Simulation summary

| Crystal | Symmetry | System | Functional | Remark | Result |
|---|---|---|---|---|---|
| monoclinic hafnium oxide | - | Re atom occupying a Hf lattice site, net spin 0 μB at charge -3 and 1 μB at charge -4, in a metastable form at charge -3 | r2SCAN meta-GGA | one charge is never the lowest (negative U); a lower electronic state was found; the host also self-traps holes; such barriers missed their lab check, and real ones can be far lower | classical barrier to hole trapping by the defect in charge state -4, from configuration-coordinate curves 2.37 eV; Marcus hole-capture barrier, q = -4 1.71 eV |
| zinc blende indium phosphide | F-43m | Au atom occupying an In lattice site, net spin 3 μB at charge +1 and 2 μB at charge 0 | HSE06 hybrid DFT | the spin is unsure; from an extrapolated curve; such barriers missed their lab check, and real ones can be far lower | height of the crossing point above the initial-state minimum in the configuration coordinate diagram, electron capture at q = +1 2.00 eV |
| beta-silicon nitride | - | Hf atom occupying a Si lattice site, net spin 1 μB at charge -1 and 0 μB at charge -2 | HISS | such barriers missed their lab check, and real ones can be far lower | height of the crossing point above the initial-state minimum in the configuration coordinate diagram, electron capture at q = -1 0.05 eV; Marcus-theory energy barrier to electron capture, initial charge -1 0.06 eV |
| alpha-quartz SiO2 | P3221 | Ir on Si's site, net spin 0 μB at charge +1 and 1 μB at charge 0, in a metastable form at charge 0 | r2SCAN meta-GGA | such barriers missed their lab check, and real ones can be far lower | classical barrier to hole trapping by the defect in charge state 0, from configuration-coordinate curves 0.16 eV; Marcus hole-capture barrier, q = 0 0.07 eV |
| diamond-cubic germanium | - | N-vacancy complex, net spin 0 μB at charge -1 and 1 μB at charge -2 | DD-r²SCAN | the spin is unsure; depends on the cell's size; such barriers missed their lab check, and real ones can be far lower | height of the crossing point above the initial-state minimum in the configuration coordinate diagram, electron capture at q = -1 0.17 eV; Marcus-theory energy barrier to electron capture, initial charge -1 0.36 eV |
| baddeleyite (zirconia) | - | Ge atom occupying a Zr lattice site, net spin 1 μB at charge +1 and 0 μB at charge 0 | HSE06 hybrid DFT | the host also self-traps holes; from an extrapolated curve; such barriers missed their lab check, and real ones can be far lower | classical barrier to hole trapping by the defect in charge state 0, from configuration-coordinate curves 0.05 eV; Marcus hole-capture barrier, q = 0 0.06 eV |
| monoclinic gallium oxide | - | interstitial N, net spin 1 μB at charge +2 and 2 μB at charge +1, in a metastable form at charge +2 | DD-r²SCAN | such barriers missed their lab check, and real ones can be far lower | height of the crossing point above the initial-state minimum in the configuration coordinate diagram, electron capture at q = +2 0.79 eV; Marcus-theory energy barrier to electron capture, initial charge +2 0.45 eV |
| diamond cubic silicon | - | Fe on a lattice site, net spin 3 μB at charge +1 and 4 μB at charge 0 | r2SCAN meta-GGA | the spin is unsure; the carrier changes its orbital on the way; such barriers missed their lab check, and real ones can be far lower | classical barrier to hole trapping by the defect in charge state 0, from configuration-coordinate curves 0.01 eV; Marcus hole-capture barrier, q = 0 0.00 eV |
| Si2N2O | Cmc21 | vacancy of N, net spin 0 μB at charge +1 and 1 μB at charge 0 | HSE06 hybrid DFT | the same atoms are lower as another defect; from an extrapolated curve; such barriers missed their lab check, and real ones can be far lower | height of the crossing point above the initial-state minimum in the configuration coordinate diagram, electron capture at q = +1 0.80 eV |
| rutile (titanium dioxide) | - | Ag atom occupying a Ti lattice site, net spin 1 μB at charge -2 and 0 μB at charge -3 | DD-r²SCAN | depends on the cell's size; such barriers missed their lab check, and real ones can be far lower | height of the crossing point above the initial-state minimum in the configuration coordinate diagram, electron capture at q = -2 0.25 eV; Marcus-theory energy barrier to electron capture, initial charge -2 0.22 eV |
| corundum (alumina) | - | P atom occupying an O lattice site, net spin 1 μB at charge 0 and 0 μB at charge -1 | HSE06 hybrid DFT | such barriers missed their lab check, and real ones can be far lower | height of the crossing point above the initial-state minimum in the configuration coordinate diagram, electron capture at q = 0 1.35 eV; Marcus-theory energy barrier to electron capture, initial charge 0 1.38 eV; classical barrier to hole trapping by the defect in charge state -1, from configuration-coordinate curves 2.49 eV; Marcus hole-capture barrier, q = -1 2.17 eV |
| InGaZnO4 (IGZO) | P2/m | Au atom occupying a Ga lattice site, with its cations ordered, net spin 1 μB at charge +1 and 0 μB at charge 0 | DD-r²SCAN | from an extrapolated curve; such barriers missed their lab check, and real ones can be far lower | classical barrier to hole trapping by the defect in charge state 0, from configuration-coordinate curves 0.04 eV |
| c-indium oxide | - | O self-interstitial, net spin 0 μB at charge +2 and 1 μB at charge +1, in a metastable form at charge +2 | HSE06 hybrid DFT | one vibration describes it poorly; the host also self-traps holes; such barriers missed their lab check, and real ones can be far lower | classical barrier to hole trapping by the defect in charge state +1, from configuration-coordinate curves 0.84 eV |
| 4H-silicon carbide | - | Ag atom occupying a Si lattice site, on the hexagonal site of Si, net spin 2 μB at charge -1 and 1 μB at charge -2 | r2SCAN meta-GGA | the spin is unsure; from an extrapolated curve; such barriers missed their lab check, and real ones can be far lower | height of the crossing point above the initial-state minimum in the configuration coordinate diagram, electron capture at q = -1 0.45 eV |
| rock salt magnesium oxide | - | S atom occupying an O lattice site, net spin 0 μB at charge +4 and 1 μB at charge +3 | DD-r²SCAN | a lower electronic state was found; one charge is never the lowest (negative U); an unsure charge correction; one vibration describes it poorly; from an extrapolated curve; such barriers missed their lab check, and real ones can be far lower | height of the crossing point above the initial-state minimum in the configuration coordinate diagram, electron capture at q = +4 2.02 eV |
| wurtzite aluminum nitride | P6_3mc | Sn atom occupying an Al lattice site, net spin 1 μB at charge 0 and 0 μB at charge -1 | DD-r²SCAN | one charge is never the lowest (negative U); one vibration describes it poorly; such barriers missed their lab check, and real ones can be far lower | height of the crossing point above the initial-state minimum in the configuration coordinate diagram, electron capture at q = 0 0.04 eV; Marcus-theory energy barrier to electron capture, initial charge 0 0.02 eV; Marcus hole-capture barrier, q = -1 2.20 eV |
| HfZrO4 (HZO) | Pc | W atom occupying a Hf lattice site, net spin 2 μB at charge 0 and 3 μB at charge -1 | r2SCAN meta-GGA | from an extrapolated curve; such barriers missed their lab check, and real ones can be far lower | height of the crossing point above the initial-state minimum in the configuration coordinate diagram, electron capture at q = 0 0.11 eV; Marcus-theory energy barrier to electron capture, initial charge 0 0.11 eV |